compound; space group; case; functional; remark; result
ordered MoSe1.25S0.25Te0.5; P1, triclinic; -; rVV10; -; CBM effective mass 0.66 mₑ
GdScO2; R-3m, rhombohedral; -; r²SCAN50; -; maximum site-projected spin moment 6.856 μ_B
ordered ZnS0.75Se0.25; P-4m2, tetragonal; pressure: 8 GPa; CHGNet 0.3.0 (machine-learned potential); without LO-TO splitting; highest phonon wavenumber at q = 0 (without LO–TO splitting) 363 cm⁻¹
CaAuNiGe2; I-4m2; -; HISS+SOC; -; average volume per atom 18.2 Å³ per atom
Sc2AlHg; Fm-3m, cubic; same cell size and shape as Sc2AlIn; LDA; -; min. optical phonon freq. at Γ (imag. as negative) 110.4 cm⁻¹
AgTlSe2; C2/m, monoclinic; -; GAM; doubtful: this method may have relaxed the cell to another structure than the given one; density of states within about 0.4 eV of the Fermi energy 0.480 states/eV per atom
Hf2In2N; R-3m; -; AM05; -; density of states within about 0.2 eV of the Fermi energy 0.372 states/eV per atom
ordered AlP0.5As0.5; P-4m2, tetragonal; uniaxial strain ε = +2.4% along [001]; HSE06; -; theoretical Eg (direct) 2.215 eV
TiMoS3Se; P3m1, trigonal; uniaxial strain ε = +1.5% along [11-20]; vdW-DF-cx; -; "density of states within about 0.2 eV of the Fermi energy 0.361 states/eV per atom; strain energy 2.055 meV/atom; stress along the uniaxial loading direction (positive for tension) 2.279 GPa"
ZrTiZnN; P2/m, monoclinic; -; r2SCAN; -; formation enthalpy -1.05 eV per atom
Zr2AuCu; Pmm2, orthorhombic; -; PET-OMat-S (machine-learned potential); -; "Hill shear modulus 28.35 GPa; Hill Young's modulus EH 78.86 GPa; isotropic Poisson ratio (VRH) 0.391; longitudinal sound speed in the polycrystalline material 4.005 km s⁻¹; isotropic aggregate VS 1.696 km s⁻¹; θD from the mean sound velocity 215.2 K"
ScTaO4; C2/c, monoclinic; biaxially strained by -3.6% in the (001) plane; HSE06; -; "theoretical Eg (direct) 5.501 eV; strain energy 23.77 meV/atom; average of the two in-plane principal stresses (tension taken as positive) -10.40 GPa"
SrAl2S4; I422, tetragonal; same cell size and shape as BaAl2S4; evGW@r²SCAN; -; theoretical energy gap 5.64 eV
ordered Zr0.5Ti1.5NS; P3m1, trigonal; -; LDA; -; average volume per atom 12.2 Å³ per atom
ZrNbMoPd; F-43m, cubic; -; PBEsol; -; ρ(300 K) 26.7 μΩ·cm
Ba3Ag2Cd2As4; P-3m1; -; PBEsol; -; formation enthalpy -0.74 eV per atom